DFT results

| compound | system | method | remark | initial-state N 1s BE shift vs. pristine bulk (one atom at 2.2 Å from the defect center, lower-valued of 2 distinct environments there) [eV] | N 1s BE(defective) − BE(pristine), initial state only, single atom, higher-valued of 2 kinds of site at 2.2 Å from the defect centre [eV] | N 1s binding energy shift relative to defect-free bulk in the initial-state approximation (single atom 2.3 Å from the defect centre) [eV] | ΔE_B(Si 2p) relative to the perfect crystal (initial state, mean of 2 atoms 2.4 Å from the defect centre) [eV] | N 1s binding energy shift relative to defect-free bulk in the initial-state approximation (single atom 2.5 Å from the defect centre) [eV] | Si 2p binding energy shift relative to defect-free bulk in the initial-state approximation (single atom 2.7 Å from the defect centre) [eV] |
|---|---|---|---|---|---|---|---|---|---|
| beta-Si3N4 | complex formed by a C-for-N substitution and a Ge-for-Si substitution (C_N–Ge_Si), charge +1, on the N site with 3 Si at 1.73 Å | r²SCAN | such values missed their lab check | 0.44 | 3.34 | 0.39 | 0.40 | 0.69 | 0.90 |